Computed values

We ran r²SCAN on the (0001) surface of NiAs-type platinum monobismuthide (outermost layer Pt, subsurface Bi) and found that its WF is 4.67 eV.
When the (0 1 -1) surface of VAg2BaSe3S in P1 (outermost layer Se, subsurface Ag and Se) is calculated with r2SCAN+rVV10, the WF is 5.27 eV.
When the (1 0 0) surface of bcc iron (outermost layer Fe, subsurface Fe) is calculated with r²SCAN, the WF is 3.73 eV. In experiments on the (100) surface of Fe (Im-3m), the work function is 4.67 eV (α, single crystal, (100) face, electropolished, cleaned by argon ion bombardment and annealing).
We ran r²SCAN on the (10-10) surface of AlCoFe in P3m1 (outermost layer FeAl, subsurface FeCo) and found that its WF is 4.19 eV.
When the (0 0 1) surface of Al2Zn3Y3 in Cmcm (outermost layer Y, subsurface Al) is calculated with r²SCAN, the WF is 3.13 eV.
When the (0 0 1) surface of CoYSi2 in Cmcm (outermost layer CoYSi2, subsurface CoYSi2) is calculated with r²SCAN, the WF is 4.11 eV.
We ran r²SCAN on the (110) surface of Mg2B24C in P-4n2 (ending in half a plane of B over Mg) and found that its WF is 3.73 eV.
We ran r²SCAN on the (0 1 1) surface of CoTbC2 in Amm2 (outermost layer half a plane of Tb, subsurface C) and found that its WF is 2.44 eV.
When the (1 1 0) surface of Sn4Ir4Sr3 in I-43m (outermost layer half a plane of Sr, subsurface Sn) is calculated with r²SCAN, the WF is 2.58 eV.
When the (011) surface of ScRuGa in Imma (ending in Sc over Ru) is calculated with r²SCAN, the WF is 3.95 eV.
When the (111) surface of Fe2CoGe in F-43m (ending in half a plane of Fe over Fe and Co) is calculated with r²SCAN, the WF is 4.05 eV.
We ran r²SCAN on the (0 0 1) surface of VNi3Te2Se2 in Cmm2 (outermost layer Ni, subsurface 2 Te) and found that its WF is 4.02 eV.
When the (1 1 1) surface of Al7Sr8 in P2_13 (outermost layer 3 Al, subsurface 3 Al and 3 Al) is calculated with r²SCAN, the WF is 3.57 eV.
When the (10-10) surface of Ti3CrS6 in R-3 (outermost layer Ti3CrS6, subsurface Ti3CrS6) is calculated with r²SCAN, the WF is 4.97 eV.
When the (11-20) surface of Rh2Mg3Sc3 in P-62m (outermost layer 2 Mg, subsurface 2 Rh) is calculated with r²SCAN, the WF is 3.55 eV.
We ran r²SCAN on the (1 1 0) surface of ZnCo4Zr in F-43m (outermost layer 2 Co, subsurface ZrCo2Zn) and found that its WF is 4.02 eV.
When the (0 1 0) surface of RuMo2B2 in Pnnm (outermost layer B, subsurface Ru) is calculated with r²SCAN, the WF is 5.01 eV.
We ran r²SCAN on the (101) surface of Ho6Ni2Sn in Immm (ending in half a plane of Sn over HoNi) and found that its WF is 3.59 eV.
We ran r²SCAN on the (1 1 0) surface of Ni8N in Fm-3m (outermost layer 4 Ni, subsurface Ni4N) and found that its WF is 4.47 eV.
When the (1 -1 0) surface of CrCu2Ba2F12 in P-1 (outermost layer F, subsurface F, F and Cu) is calculated with r²SCAN, the WF is 6.91 eV.
When the (1 0 0) surface of Ga3Co4Ge in P4/mmm (outermost layer half a plane of Co, subsurface Ga3Ge) is calculated with r²SCAN, the WF is 4.37 eV.
We ran r2SCAN+rVV10 on the (10-10) surface of Nb3Te4 in P6_3/m (outermost layer Nb, subsurface Te) and found that its WF is 3.68 eV.
We ran r²SCAN on the (1 0 1) surface of Al2Pd5Y in I4/mmm (outermost layer half a plane of Pd, subsurface Pd and Al) and found that its WF is 4.42 eV.
We ran r²SCAN on the (0 0 1) surface of HgAg2GeO4 in Fmm2 (outermost layer half a plane of Ag, subsurface 2 O) and found that its WF is 4.38 eV.
When the (10-11) surface of GaInZn2Sc4 in R-3m (outermost layer half a plane of In, subsurface Sc) is calculated with r²SCAN, the WF is 3.54 eV.
When the (01-12) surface of Mg17Ba2 in R-3m (outermost layer Ba, subsurface Mg) is calculated with r²SCAN, the WF is 3.07 eV.
We ran r²SCAN on the (0 2 1) surface of Al5Co6Sc in Cmmm (outermost layer half a plane of Sc, subsurface Co) and found that its WF is 3.65 eV.
When the (0 1 -1) surface of Magnéli phase V9O17 (outermost layer O (out of VO2), subsurface V) is calculated with r²SCAN, the WF is 5.26 eV.
We ran r²SCAN on the (1 1 1) surface of cubic Laves phase Mg2La (outermost layer half a plane of Mg, subsurface La) and found that its WF is 2.68 eV.
We ran r²SCAN on the (0 0 1) surface of AgPtMg2Ba in I4mm (outermost layer half a plane of Ag, subsurface Ba) and found that its WF is 3.23 eV.
When the (10-11) surface of Bi5MgLa3 in P6_3/mcm (outermost layer LaBi, subsurface Bi) is calculated with r2SCAN+rVV10, the WF is 3.83 eV.
We ran r²SCAN on the (1 0 0) surface of RuYSi in Pnma (outermost layer Y, subsurface Ru) and found that its WF is 2.60 eV.